{"formula": "decomposition of surface-bound CH3C(CH3)C(CH3)CH3 to CH3C(CH2)C(CH3)CH3* and H* on Ru/Si-terminated CsCl-type RuSi (110)", "xc": "harmonic transition-state theory on RPBE//rev-vdW-DF2", "remark": "the reactant is unbound in this method, so this means little", "log10 of the forward rate coefficient in s⁻¹ at 200 °C": 3.8, "log10 of the forward rate coefficient in s⁻¹ at 300 °C": 5.4, "log10 of the forward rate coefficient in s⁻¹ at 400 °C": 6.5}